Simulation summary

Within r2SCAN, ZrW$_{2}$N$_{3}$ [Immm] is found to have a density of 12.78 g/cm³, a mean distance to the nearest neighbour of 2.164 Å, a lattice constant a of 3.335 Å, a lattice constant b of 4.399 Å, a lattice constant c of 8.874 Å and a mean distance from the W site to its 6 nearest neighbours of 2.195 Å.

Within PBE, MoNiAl$_{2}$ [Fm-3m] is found to have a density of 6.300 g/cm³, a mean distance to the nearest neighbour of 2.614 Å, a lattice constant a of 6.036 Å and a mean distance from the Mo site to its 8 nearest neighbours of 2.614 Å.

Within PBEsol, WO$_{3}$ [Pm-3m] (under uniaxial strain of -1% in the [110] direction) is found to have a density of 7.032 g/cm³, a mean distance to the nearest neighbour of 1.898 Å, a shortest distance from W to its first shell of neighbours of 1.897 Å, a longest distance from W to its first shell of neighbours of 1.901 Å and a mean transverse strain of 0.344 %. In experiments on unstrained WO3 (P21/c), the density is 7.16 g/cm³ (specific gravity).

Sc7V [P-6m2] was studied in PBEsol, where its density equals 3.415 g/cm³, its mean distance to the nearest neighbour equals 3.030 Å, its lattice constant a equals 3.224 Å, its lattice constant c equals 19.75 Å and its mean distance from the Sc site to its 12 nearest neighbours equals 3.180 Å.

BiSb$_{3}$Se$_{4}$Te$_{2}$ [R3m] was studied in PBE+D3(BJ), where its density equals 6.704 g/cm³, its mean distance to the nearest neighbour equals 2.928 Å, its lattice constant a equals 4.138 Å, its lattice constant c equals 57.40 Å and its mean distance from the Bi site to its 6 nearest neighbours equals 2.958 Å.

Na2CuClBr2 [P3m1] was studied in PBE, where its density equals 3.602 g/cm³, its mean distance to the nearest neighbour equals 2.777 Å, its lattice constant a equals 4.061 Å, its lattice constant c equals 9.838 Å and its mean distance from the Na site to its 6 nearest neighbours equals 2.943 Å.

ZrTiCrC [P-6m2] was studied in PBEsol, where its density equals 5.961 g/cm³, its mean distance to the nearest neighbour equals 2.322 Å, its lattice constant a equals 3.093 Å, its lattice constant c equals 13.65 Å and its mean distance from the Cr site to its 12 nearest neighbours equals 2.942 Å.

Heusler MnPd$_{2}$Ge was studied in PBEsol, where its density equals 9.836 g/cm³, its mean distance to the nearest neighbour equals 2.653 Å, its lattice constant a equals 6.126 Å and its mean distance from the Mn site to its 8 nearest neighbours equals 2.653 Å. In experiments on MnPd2Ge (Fm-3m), a = 6.182 Å (L2_1, partially disordered).

TlReS4 [I41/amd] was studied in PBE, where its density equals 4.557 g/cm³, its mean distance to the nearest neighbour equals 2.357 Å, its lattice constant a equals 6.688 Å, its lattice constant c equals 16.91 Å and its mean distance from the Tl site to its 12 nearest neighbours equals 3.727 Å.

Within r2SCAN, CdMg2Bi2 [P-3m1] is found to have a density of 6.690 g/cm³, a mean distance to the nearest neighbour of 2.981 Å, a lattice constant a of 4.706 Å, a lattice constant c of 7.493 Å and a mean distance from the Cd site to its 6 nearest neighbours of 3.208 Å.

Mg5Hg3S4Se4 [R3m] was studied in PBE, where its density equals 4.594 g/cm³, its mean distance to the nearest neighbour equals 2.552 Å, its lattice constant a equals 4.207 Å, its lattice constant c equals 82.59 Å and its mean distance from the Mg site to its 4 nearest neighbours equals 2.549 Å.

Within PBE+D3(BJ), 1T-TiTe$_{2}$ is found to have a density of 6.677 g/cm³, a mean distance to the nearest neighbour of 2.748 Å, a lattice constant a of 3.695 Å, a lattice constant c of 6.374 Å and a mean distance from the Ti site to its 6 nearest neighbours of 2.748 Å. In the lab, TiTe2 (P-3m1) shows a density of 6.34 g/cm³ (hexagonal) and a = 3.79, c = 6.45 Å (CdI2 type).